{"formula": "CuMgInTe3", "sg": "Cm", "case": "Sn_In", "xc": "r2SCAN+rVV10 with HSE06 band edges", "unpaired electrons (charge +1)": 0.00, "unpaired electrons (charge 0)": 1, "unpaired electrons (charge -1)": 0.00}